DFT results

Calculations on germanium monoselenide (GeSe) (space group P6_3/mmc, #194) with DFT (LDA) (remark: doubtful: it includes the strain energy of another functional's geometry) yield an energy relative to the Pnma phase of 55.80 meV/atom.
Calculations on hexagonal barium iodide with PBE+D3(BJ) yield an energy relative to the Pnma phase of 1.67 meV/atom.
With DFT (LDA), we obtain for NaCl-type tin monoselenide (remark: doubtful) an energy relative to the Pnma phase of -6.40 meV/atom, a Hill-averaged shear modulus GH of 36.13 GPa, a Hill-averaged Young's modulus of 90.20 GPa, a Poisson's ratio from the Hill-averaged bulk and shear moduli of 0.248, a polycrystalline longitudinal sound velocity of 4.105 km/s and a vt (polycrystal) of 2.376 km/s. In experiments on SnSe (Pnma), the shear modulus is 9.7 GPa (ultrasonic pulse echo) and the transverse speed of sound is 1250 m/s (ultrasonic pulse echo). In experiments on SnSe (α, Pnma), the Young's modulus is 39 GPa, the Poisson's ratio is 0.22 and the longitudinal speed of sound is 2717 m/s.
With MACE-MPA-0 (machine-learned potential), we obtain for LMP (LiMnPO4) (space group I-4, #82) an energy relative to the Pnma phase of 14.99 meV/atom.
With DFT (LDA), we obtain for rutile titania an energy relative to the Pnma phase of -91.40 meV/atom.
With DFT-PBE, we obtain for HFeO2 (space group Pmn21) (remark: doubtful: it includes the strain energy of another functional's geometry) an energy relative to the Pnma phase of -7.89 meV/atom.
With DFT-PBE, we obtain for titanium monosilicide (TiSi) (space group Cmmm, #65) (Cmmm starting structure) (remark: doubtful: it includes the strain energy of another functional's geometry) an energy relative to the Pnma phase of 245.0 meV/atom.
Calculations on KTO (KTaO3) (space group Cmcm, #63) with r²SCAN+rVV10 (remark: doubtful: it includes the strain energy of another functional's geometry) yield an energy relative to the Pnma phase of 17.25 meV/atom.